Q: What does DFT (LDA) give for Cl₃MnRb (P4/mbm, #127) (spins 120° spiral)?
A: The maximum spin magnetic moment on a single atom is 4.475 Bohr magnetons and the E − E(FM start) is -59.03 meV per Mn atom.
When Cl3MnRb (phase not stated) is measured, the ordered moment is 3.9 μB (for Mn, 4.2 K, from (100)+(003)+(101) magnetic lines, neutron diffraction).

Task: estimate the DFT (r2SCAN) result for Ag₂CuFeO₈P₂ (P-4, #81) (+3% uniaxial strain along [001], other dimensions held).
Answer: maximum spin magnetic moment on a single atom 3.641 Bohr magnetons, E_strained − E_unstrained 1.451 meV per atom and uniaxial stress σ (positive in tension) 1.118 GPa

Q: What does DFT (r2SCAN) give for MoO₈SrV₂ (C2/m, #12)?
A: The maximum spin magnetic moment on a single atom is 1.387 Bohr magnetons.

Task: estimate the M08-SO result for Na2HgMnCl6 (R3) (spins ferromagnetic).
Answer: maximum spin magnetic moment on a single atom 4.593 Bohr magnetons

Task: estimate the r²SCAN+rVV10 result for Cs2InCrCl6 (Fm-3m) (on the lattice of Cs2InCrBr6).
Answer: maximum spin magnetic moment on a single atom 2.988 Bohr magnetons

Task: estimate the DFT (r2SCAN) result for Br₆CoPt (C2/m, #12) (spins alternating (110) planes).
Answer: maximum spin magnetic moment on a single atom 2.566 Bohr magnetons

Q: What does hybrid DFT (HSE06) give for MnPtTe (R3m, #160)?
A: The maximum spin magnetic moment on a single atom is 4.422 Bohr magnetons.

Task: estimate the hybrid DFT (HSE06) result for MoO₆TiV (P-31c, #163).
Answer: maximum spin magnetic moment on a single atom 1.729 Bohr magnetons

Task: estimate the PBEsol+SOC result for AlCoNbNi (P4/nmm, #129) (remark: doubtful).
Answer: maximum spin magnetic moment on a single atom 0.904 Bohr magnetons

Task: estimate the hybrid DFT (HSE06) result for beta2-F₆Na₂U.
Answer: maximum spin magnetic moment on a single atom 1.687 Bohr magnetons

Q: What does DFT-PBEsol give for Mn₂RhSe₄ (C2/m, #12) (spins parallel)?
A: The maximum spin magnetic moment on a single atom is 2.753 Bohr magnetons, the near-Fermi-level density of states (DOS, window half-width ≈ 0.4 eV) is 0.666 states/eV per atom and the spin polarisation near the Fermi level is -21.18 %.

Q: What does DFT (LDA) give for Br₆Cs₂KMo (Fm-3m, #225) (remark: doubtful: the result may have an error that comes from the set-up or the analysis)?
A: The maximum spin magnetic moment on a single atom is 2.062 Bohr magnetons.

Task: estimate the PBEsol+SOC result for CuF₆Gd (R-3m, #166).
Answer: maximum spin magnetic moment on a single atom 6.770 Bohr magnetons and magnitude of the largest atomic orbital magnetic moment 0.086 Bohr magnetons

Task: estimate the DFT (r2SCAN) result for MnGe7SeTe7 (Cm).
Answer: maximum spin magnetic moment on a single atom 4.360 Bohr magnetons

Q: What does DFT (r2SCAN) give for rokühnite (Cl₂FeH₄O₂)?
A: The maximum spin magnetic moment on a single atom is 3.630 Bohr magnetons.

Task: estimate the hybrid DFT (HSE06) result for Re₂S₃Te₅V₂ (P3m1, #156) (remark: doubtful).
Answer: maximum spin magnetic moment on a single atom 1.570 Bohr magnetons